First-principles data

ωB97X-D3(BJ) predicts that the [HfI4···Si(NH2)4]‡ transition state on the gas-phase pathway to Hf(NH2)I3 + SiI(NH2)3 (singlet path; second reactant: a molecular model of an amino group; surface modeled: silicon nitride) (remark: another of the model's groups binds in the highest saddle, which may lie too low) has a I-H Mayer bond order (longer additional bond between the two reactants) of 0.17 and a total Hirshfeld charge on the first reactant's atoms of -0.38 e.